Computed values

Ti4AuC2S in P-6m2 / MACE-MPA-0 (machine-learned potential) (remark: without LO-TO splitting) / highest phonon wavenumber at q = 0 (without LO–TO splitting) 470 cm-1
CdIn2SnO6 in R3, -1.5% uniaxial strain along [1-100] / RS-DDH / calculated band gap E_g 3.1 eV